ZnBa2TeO6 (Fm-3m, No. 225) by GGA-PBE → volume 15 Å³/atom
Ru2BiLaO6 (R32, No. 155), under an applied pressure of 7.5 GPa by SCAN → density of states within about 0.2 eV of the Fermi level 0.406 states/eV per atom, spin polarisation near the Fermi level -99.32 %, largest spin moment on one atom 0.753 μB